[DFT-PBEsol] CsPSSe2 in Immm, ε_[100] = +0.8%, uniaxial: frequency of the lowest Γ-point optical mode (negative values denote imaginary frequencies) = 27.50 cm⁻¹
[DFT-PBEsol] magnesium sesquicarbide in C2/m, uniaxial [001] strain of +3.6%, laterally clamped (remark: without LO-TO splitting): highest Γ-point phonon frequency = 1688 cm⁻¹
[DFT-PBEsol] Rb4ClBr3 in Pm-3m, ε_[110] = +2.4%, uniaxial: E(ε) − E(0) = 0.959 meV/atom, stress along the uniaxial loading direction (positive for tension) = 0.333 GPa
[optB86b-vdW] D019 Fe3Ga in P63/mmc, -0.8% biaxial strain in the (10-10) plane: average DOS within approximately ±0.2 eV of the Fermi level = 0.811 states/eV per atom, spin polarization ratio near the Fermi energy = 20.16 %, largest on-site spin moment = 2.085 μB; vs expt.: unstrained Fe3Ga (Fm-3m): ordered moment 2.18 μB (for Fe, 298 K, site D)
[HISS+SOC] Ba4P2O in Cmce: average volume per atom = 31.5 Å³/atom
[DFT-PBEsol] K2GaScO4 in P2/m: average volume per atom = 12.8 Å³/atom
[DFT-PBEsol] Nb2W4Mo3 in P-3m1 (remark: without LO-TO splitting): highest Γ-point phonon frequency = 251 cm⁻¹
[MACE-MPA-0 (machine-learned potential)] V2B3 in Cmcm, biaxial ε∥ = -1%, (001) plane (remark: without LO-TO splitting): highest Γ-point phonon frequency = 920 cm⁻¹
[MACE-MPA-0 (machine-learned potential)] YPdGe2 in R-3m: frequency of the lowest Γ-point optical mode (negative values denote imaginary frequencies) = 111.6 cm⁻¹
[OFR2] Y3AlO in Pm-3m: average DOS within approximately ±0.4 eV of the Fermi level = 0.587 states/eV per atom
[DFT (LDA)] CoNi2 in I4/mmm (remark: doubtful: it includes the strain energy of another functional's geometry): formation energy = 0.01 eV per atom
[DFT-r2SCAN] TaVWRu in P4mm, -4.5% uniaxial strain along [110], other dimensions held: average DOS within approximately ±0.2 eV of the Fermi level = 0.416 states/eV per atom, mean magnitude of the group velocity on the Fermi surface = 3.887 10⁵ m/s, E(ε) − E(0) = 42.08 meV/atom, stress along the uniaxial loading direction (positive for tension) = -20.51 GPa
[HISS] In2Ga4AlSb7 in Imm2: calculated smallest valence-to-conduction band gap at the same k-point = 1.019 eV
[DFT-PBEsol] MgSnSeO6 in P312: electron effective mass = 0.32 m_e
[DFT-r2SCAN] Pt2Te in P63/mmc: unit cell dimension a = 3.909 angstrom, lattice constant c = 8.869 angstrom, volumetric mass density = 14.65 g/cm³, ⟨dNN⟩ = 2.693 angstrom, shortest bond length from Pt to its first coordination sphere = 2.693 angstrom, maximum first-shell bond length around platinum = 2.939 angstrom
[DFT-PBEsol] MgZnSe2 in I-42d: average volume per atom = 24.2 Å³/atom
[DFT-r2SCAN] nickel disilicide in Fm-3m, biaxial ε∥ = +1.5%, (110) plane (remark: without LO-TO splitting): highest Γ-point phonon frequency = 336 cm⁻¹
[DFT-r2SCAN] Zr6WPt in I4/mmm, at a pressure of 3 GPa: frequency of the lowest Γ-point optical mode (negative values denote imaginary frequencies) = 103.2 cm⁻¹
[DFT-r2SCAN] Pt3Ni2 in C2/m: average volume per atom = 13.6 Å³/atom
[WC] Sr2PdCu in R3m: average volume per atom = 30.2 Å³/atom
[HISS] Sr2Cr3As2O2 in I-4m2, at 4 GPa: net spin moment = 0.34 μ_B/atom
[MACE-MPA-0 (machine-learned potential)] Na2CdSnSe3S in P1: formation energy = -0.77 eV per atom
[PET-MAD-S 1.6 (machine-learned potential)] Mg4ZnO5 in I4/m, biaxial ε∥ = +1%, (100) plane: E(ε) − E(0) = 1.892 meV/atom, direction-averaged in-plane stress σip (positive for tension) = 3.187 GPa
[DFT-r2SCAN] HfNi2Si2 in I4/mmm, at a pressure of 15 GPa: average DOS within approximately ±0.2 eV of the Fermi level = 0.492 states/eV per atom